{"compound": "amorphous InGaZnO4 (cooled at 3 K/ps)", "system": "O atom (bonded to 2 Ga and 2 Zn; to 1 Ga and 2 Zn without the defect; 2.33 Å from the defect) at an O vacancy holding one H (charge +1; as H on metal; the missing O was bonded to 2 Ga and 2 Zn; nearest metals Zn at 1.6 Å, Zn at 2.2 Å, Ga at 2.3 Å, Ga at 2.6 Å and Ga at 3.5 Å)", "method": "r2SCAN", "remark": "not checked against measurements; a learned potential made the glass; without the cell's charged background, about 0.2 eV higher per unit of positive charge; with the core hole its sign may differ", "ΔE_B(O 1s, initial state) with respect to the pristine-film O average [eV]": 0.16, "O 1s binding energy shift in the initial-state approximation, relative to the same atom without the defect [eV]": 0.51}
{"compound": "non-crystalline In–Ga–Zn oxide with [In]:[Ga]:[Zn] = 2:1:1", "system": "O atom (bonded to 2 In and 1 Zn; 3.82 Å from the defect) at an O vacancy holding one H (charge +1; as H on metal; the missing O was bonded to 2 In, 1 Ga and 1 Zn; nearest metals In at 2.1 Å, Zn at 2.2 Å, In at 2.2 Å, Ga at 2.5 Å and Zn at 3.0 Å)", "method": "r2SCAN", "remark": "not checked against measurements; a learned potential made the glass; without the cell's charged background, about 0.2 eV higher per unit of positive charge; with the core hole its sign may differ", "ΔE_B(O 1s, initial state) with respect to the pristine-film O average [eV]": -0.17, "O 1s binding energy shift in the initial-state approximation, relative to the same atom without the defect [eV]": 0.23}